Calculated properties

compound & case & method & remark & result \\
\hline
amorphous SiO2 surface with 1.4 free OH/nm² & etch step (*O)Si(OH)3 + H2O(g) → *OH + Si(OH)4(g) (H2O breaking the last Si-O back bond; once the site has reacted with 2 H2O), initial coordination shell of the reacting Si: 4 O at 1.62, 1.63, 1.63 and 1.64 Å, scissile bond 1.64 Å, supercell area 1.45 nm² & r2SCAN+rVV10 & one patch of a glass that a learned potential made; one site of one small amorphous model; the surface is metastable, as it has a lower form & position of the slab's highest occupied electronic level after the step and loss of any gaseous product (vacuum level set to zero) -7.73 eV; lowest unoccupied energy level of the slab relative to vacuum after the reaction step and removal of any gaseous product -1.81 eV; Δμ_⊥ per cell (outward positive, post-step minus pre-step surface, any gas product gone) 0.35 e Å \\
bare (10-10) surface of AlN & etch step CH2F2(g) → CH2 (on 1 N) + 2 F (each on 1 Al), with the surface's Al-N formed, and Al-N parted (CH2F2 breaking its C-F bond), 0.93 nm² surface cell & r2SCAN+rVV10 & crowded by its periodic images & position of the slab's highest filled level prior to reaction, with the vacuum level set to zero -5.85 eV; lowest unoccupied level of the slab relative to the vacuum level before reaction -2.73 eV; outward dipole moment of the cell at the TS relative to the unreacted surface 0.18 e Å \\
hydroxylated wurtzite ZnO(0001), with 5.6 bridging OH per nm² & reaction O-H* + SiCl4 → O-SiCl3* + HCl (first ligand exchange), 1.08 nm² cell & r2SCAN+rVV10 & the polar slab has an unscreened field & ε_HOMO of the starting slab relative to the vacuum level -4.21 eV; slab LUMO energy relative to vacuum before the reaction step -2.68 eV \\
amorphous HfO2 with a surface OH density of 6.7 nm⁻² & reaction O-AlMeCl* + H2O → O-AlCl(OH)* + CH4 (co-reactant's ligand exchange; following O-H* + AlMe2Cl → O-AlMeCl* + CH4; the grafted Al is bonded to one O and one OH of the surface), 1.19 nm² supercell & r2SCAN+rVV10 & one patch of a glass that a learned potential made & ε_HOMO of the starting slab relative to the vacuum level -6.36 eV; slab LUMO energy relative to vacuum before the reaction step -2.12 eV; outward dipole moment of the cell at the transition state relative to the unreacted surface 0.44 e Å \\
Si(100)-(2×1):H (one H per dimer atom) & reaction Si-H* + BCl3 → Si-Cl* + BHCl2 (ligand's swap with surface hydrogen), 1.18 nm² supercell & r2SCAN+rVV10 & its k-points omit Γ, so the gap may be too wide & ε_HOMO of the starting slab relative to the vacuum level -5.25 eV; slab LUMO energy relative to vacuum before the reaction step -3.56 eV; ε_HOMO of the product slab relative to the vacuum level after removal of any volatile product -5.46 eV \\
bare (111) surface of Cu2O & etch step Br2(g) → 2 Br (each on 1 Cu), with the surface's Cu-Cu formed, and Cu-Cu and Cu-Cu parted (Br2 breaking its Br-Br bond), 1.24 nm² surface cell & r2SCAN+rVV10 & the surface is metastable, as it has a lower form & position of the slab's highest filled level prior to reaction, with the vacuum level set to zero -5.20 eV; lowest unoccupied level of the slab relative to the vacuum level before reaction -4.31 eV; dipole change Δμ per cell along the outward surface normal (adsorbed-product state minus starting surface) -0.59 e Å \\
Cl-terminated Si0.5Ge0.5(100)-(2×1) with one Cl per dimer atom & etch step (*Ge)2GeCl2 + HCl(g) → (*Ge)GeCl3 + *GeH (HCl breaking the Ge-Ge back bond; once the site has reacted with 1 HCl), Ge site with initial bond lengths Ge–Cl 2.17 and 2.18 Å, Ge–Ge 2.45 and 2.46 Å, cleavage of the 2.46 Å bond, 1.22 nm² surface cell & r2SCAN+rVV10 & includes the strain of a crowded layer; its k-points omit Γ, so the gap may be too wide; one random arrangement of the alloy & position of the slab's highest filled level prior to reaction, with the vacuum level set to zero -6.32 eV; lowest unoccupied level of the slab relative to the vacuum level before reaction -4.81 eV \\
amorphous InGaZnO4 with a surface OH density of 6.9 nm⁻² & reaction O-H* + SnBr4 → O-SnBr3* + HBr (first ligand exchange), 1.16 nm² supercell & r2SCAN+rVV10 & one patch of a glass that a learned potential made; other bonds change too & ε_HOMO of the product slab relative to the vacuum level after removal of any volatile product -6.83 eV; slab LUMO energy relative to vacuum after the reaction step (any gaseous product removed) -5.09 eV; outward dipole of the supercell after the reaction and removal of any gaseous by-product, minus that of the pre-reaction surface -0.74 e Å \\